First-principles data

Task: estimate the r2SCAN meta-GGA result for a Ga vacancy with added H near the interface of SiO2 on the polar faces of GaN (3.3 Å into the GaN from interface 1, the Ga face, (0001), of GaN against SiO2) (remark: one site in one model; not checked against measurements).
Answer: energy gained by moving H from an interstitial site 4.8 Å into GaN to the bound site, E<sub>F</sub> at the gap centre of GaN 3.55 eV and energy to release H into an interstitial site 4.8 Å into GaN, Fermi level at the GaN conduction-band minimum 3.73 eV